Computed values

In2GaSe4, neutral V_Se center (next to 1 Ga) in a sheet, 28-atom cell
functional: DFT-PBEsol
z_max − z_min of the atomic positions: 10.22 angstrom
maximum host-atom displacement Δr_max: 1.378 angstrom

MnP-type zirconium monotelluride (Pnma)
functional: optB88-vdW
calculated electronic band gap: 0.0 eV

CrFeCoZn (F-43m)
functional: DFT-PBEsol
formation energy per atom: 0.3 eV per atom

ZrSnS4 (P2/m), sheet, 2 layers
functional: DFT-HSE06
calculated electronic band gap: 1.1 eV

WMo3S4Se4 (P3m1), neutral Mo vacancy (next to 6 Se), 36-atom cell
functional: DFT (LDA)
total spin magnetic moment of the cell: 0.001 μ_B
largest on-site spin moment: 0.000 μ_B

ilmenite-type lithium tantalate, neutral V_Ta center, 40-atom cell
functional: DFT-PBEsol
mean radial shift ⟨Δr⟩ of the defect's first neighbours (negative if inward): 0.304 angstrom
maximum host-atom displacement Δr_max: 0.565 angstrom

ZrTiSi4 (F222), (110) surface, 4.2 Å film
functional: DFT-r2SCAN
E_vac − EF: 3.6 eV

LiAgGa2Te4 (I-4), Mn_Ag center, 1 in 4
functional: DFT-r2SCAN
unit-cell edge length a: 6.344 angstrom
unit-cell edge length c: 12.09 angstrom
⟨d⟩ from the doped site to its 4 NNs: 2.720 angstrom
atomic volume change ΔΩ/Ω0: 0.408 %

orthorhombic antimony(III) selenide
functional: DFT (LDA)
calculated electronic band gap: 0.7 eV
measured: band gap 1.2 eV (orthorhombic, 0 K, approximate)

W2MoN3 (P-6m2), neutral V_Mo center, 24-atom cell, from the pure elements
functional: DFT-PBEsol
remark: doubtful: it includes the strain energy of another functional's geometry
E_form: -0.9 eV

YAlN2 (R-3m), (11-20) surface, 9.6 Å film
functional: DFT-PBEsol
ionization energy: 3.3 eV

ordered Sc0.6Al0.4N (C2/m)
functional: DFT-PBE
calculated electronic band gap: 0.5 eV

ordered Sn0.25Ge0.75 (P3m1)
functional: DFT-PBE
unit-cell edge length a: 4.219 angstrom
unit-cell edge length c: 6.972 angstrom
ρ: 5.199 g/cm3
mean nearest-neighbor separation: 2.551 angstrom
shortest distance between non-H atoms: 2.509 angstrom

Hf3SSe5 (P3m1)
functional: PBE+D3(BJ)
calculated maximum bandgap in the neighbourhood of the Fermi energy: 0.270 eV
calculated E_gap (HOMO-LUMO): 0.270 eV

Li2CrO3(010) surface (Cc), 12.7 Å film
functional: DFT-r2SCAN
density of states N(E) averaged over approximately EF ± 0.2 eV: 0.268 states/eV per atom
spin polarisation in the vicinity of the Fermi level: 100 %
largest on-site spin moment: 2.145 μ_B

Y2PtZn(110) surface (P4/mmm), 12.6 Å film
functional: PET-OMat-S (machine-learned potential)
E_surf: 1.0 J/m^2

AuGa2 (Fm-3m), (111) surface, 3.6 Å film
functional: DFT-PBE
mean nearest-neighbor separation: 2.609 angstrom
slab thickness between the outermost nuclei: 1.238 angstrom
minimum atomic pair distance r_min: 2.609 angstrom

ordered TiGe0.5Si1.5(100) surface (C2), 8.4 Å film
functional: DFT-PBE
E_vac − EF: 4.2 eV

ScTaGa2Si2 (C2), (100) surface, 6.7 Å film
functional: DFT-PBE
remark: doubtful: the cell's symmetry or starting geometry may have kept it from a lower structure
E_vac − EF: 4.0 eV

GaAlNP (P3m1)
functional: PET-OMat-S (machine-learned potential)
isotropic shear modulus μ (Hill approximation): 52.04 GPa
VRH-averaged elastic modulus E: 132.7 GPa
elastic constant C11: 163.3 GPa
elastic constant C12: 54.49 GPa
elastic constant C13: 56.05 GPa
elastic constant C33: 238.8 GPa

MoPtTe4 (P-6m2), Fe_Mo center, 1 in 4
functional: rVV10
density of states N(E) averaged over approximately EF ± 0.4 eV: 0.592 states/eV per atom
spin polarisation in the vicinity of the Fermi level: 3.57 %
total spin magnetic moment of the cell: 2.259 μ_B
largest on-site spin moment: 2.128 μ_B

ordered Cd0.5Hg0.25Zn0.25S0.5Se0.5 (Aem2)
functional: DFT-r2SCAN
directionally averaged hole effective mass (harmonic mean): 0.231 m_0
mixing enthalpy with respect to Pmm2 Cd3ZnS2Se2 and Pmm2 Hg3ZnS2Se2: 0.907 meV atom⁻¹

ordered In0.75Ga0.25Se0.375S0.625, sheet
functional: DFT (LDA)
remark: doubtful: it includes the strain energy of another functional's geometry
mixing energy relative to isostructural In3GaSe4 and In3GaS4 sheets: -1.670 meV atom⁻¹

wolframite indium niobate(001) surface, 10.4 Å film
functional: DFT-PBE
E_surf: 1.1 J/m^2

polar orthorhombic hafnium dioxide(100) surface (Pca21), 5.2 Å film
functional: DFT-r2SCAN
remark: doubtful: a label or description may not fit the structure that was computed
E_vac − E_CBM: 3.2 eV
measured: HfO2 (phase not stated): electron affinity 2.7 eV

InAlGa4N6 (Cm)
functional: DFT-PBEsol
calculated electronic band gap: 1.4 eV

Mo3ReS4Te4 (Pm)
functional: PBE+D3(BJ)
calculated electronic band gap: 0.0 eV

InGaO3 (R-3)
functional: DFT-PBEsol
formation energy per atom: -1.8 eV per atom

LiCuAg6O4 (C2), N_O center, 1 in 8
functional: LDA+U
calculated E_gap (HOMO-LUMO): 0.020 eV

alpha-stannous oxide (P4/nmm), sheet, 2 layers
functional: DFT-PBEsol
E_vac − E_CBM: 3.5 eV
measured: SnO (P4/nmm): electron affinity 3.8 eV (printed film about 4 nm thick, UPS)

ordered In0.75Ga0.25Se (P3m1), Sb_Se center (site 1 of 4), 1 in 16
functional: PBE+D3(BJ)
unit-cell edge length a: 3.988 angstrom
unit-cell edge length c: 16.41 angstrom
⟨d⟩ from the doped site to its 3 NNs: 2.800 angstrom
atomic volume change ΔΩ/Ω0: 0.664 %

CdI2-type GeI2 (P-3m1)
functional: rev-vdW-DF2
electron band mass: 0.28 m_0